Simulation summary

| formula | symmetry | system | theory | result |
|---|---|---|---|---|
| InRhSbO6 | P-31c | - | DFT-r2SCAN | average Bader volume per In atom 11.9 Å3; average Bader volume per Rh atom 10.8 Å3; average Bader volume per Sb atom 9.0 Å3; average Bader volume per O atom 12.3 Å3 |
| sodium indium chloride Na5InCl8 | Cmmm | - | r²SCAN+rVV10 | atomic volume 24 Å³ per atom |
| C7H11NO4 | P21 | - | DFT-HSE06 | calculated smallest direct band-gap energy Eg,dir 6.31 eV; calculated electronic band gap Eg with SOC included 6.31 eV |
| lanthanum iron iridium phosphide La2FeIr3P4 | P-4m2 | - | DFT-r2SCAN | plasma frequency ωp 2.49 eV; rms Fermi velocity ⟨v_F²⟩^(1/2) 3.00 ×10⁵ m/s; ρ0λ product 27.2 ×10⁻¹⁶ Ω m²; lowest plasma frequency ωp 1.48 eV; largest principal plasma frequency 2.86 eV; electrical resistivity times electron mean free path (ρ·λ) for transport along the best axis 22.0 ×10⁻¹⁶ Ω m² |
| C14H12N2O4S | P21 | - | r²SCAN + spin-orbit coupling | SOC-induced valence-band spin splitting 0.00 meV; conduction-band spin splitting 0.00 meV |
| cesium rubidium tin fluoride CsRbSnF4 | I4mm | - | r²SCAN+rVV10 | energy offset between the first and second valence bands 1.69 eV |
| YbNi2H6 | P6/mmm | - | DFT-r2SCAN | Ni–H nearest-neighbor distance 1.61 Å; Yb–H nearest-neighbor distance 2.42 Å |
| niobium cobalt phosphide NbCo2P | Pnma | - | DFT-r2SCAN | density of electronic states at εF 0.53 per eV per atom |
| Ca-Zn-In compound Ca12Zn5In | Immm | - | DFT-r2SCAN | plasma frequency ωp 2.31 eV; rms Fermi velocity ⟨v_F²⟩^(1/2) 3.13 ×10⁵ m/s; ρ0λ product 31.4 ×10⁻¹⁶ Ω m²; lowest plasma frequency ωp 1.97 eV; largest principal plasma frequency 2.52 eV; electrical resistivity times electron mean free path (ρ·λ) for transport along the best axis 26.6 ×10⁻¹⁶ Ω m² |
| cobalt titanium telluride CoTi4Te4 | Ibam | - | r²SCAN+rVV10 | atomic volume 25 Å³ per atom |
| manganese indium oxide MnIn3O6 | R-3 | - | r²SCAN+U | occupation n_3d per Mn atom 4.9; normalized first moment of the occupied Mn 3d projected density of states about the VBM -3.93 eV; occupation n_5s per In atom 0.5; normalized first moment of the occupied In 5s projected density of states about the VBM -6.39 eV; occupation n_5p per In atom 0.7; normalized first moment of the occupied In 5p projected density of states about the VBM -4.68 eV |
| Tl2H2Te | R-3m | - | r²SCAN+rVV10 shifted to the HSE06 gap | index of refraction at 589 nm for light polarized perpendicular to the c-axis 3.96; real part of the refractive index for E ∥ c at 589 nm 3.72 |
| Na4Cr2O8·3H2O | Fdd2 | - | DFT-r2SCAN | pressure coefficient of the band gap dE_g/dP -6.0 meV/GPa; calculated hydrostatic deformation potential of the gap (dE_g/dlnV) 0.21 eV; calculated change in the smallest direct energy gap per unit volumetric strain 0.05 eV; modulus of hydrostatic compression 34.3 GPa |
| LaScZrIr2 | I-4m2 | 193Ir Mössbauer spectrum | DFT-r2SCAN | δ(Ir) relative to metallic Ir 2.57 mm/s |
| TlSnPS4 | Pna21 | - | r²SCAN+rVV10 | effective mass of electrons 0.63 mₑ |
| Ni-Rh-Ga compound Ni4RhGa5 | P4/mmm | - | DFT-r2SCAN | average Bader volume per Ni atom 12.1 Å3; average Bader volume per Rh atom 16.1 Å3; average Bader volume per Ga atom 11.6 Å3 |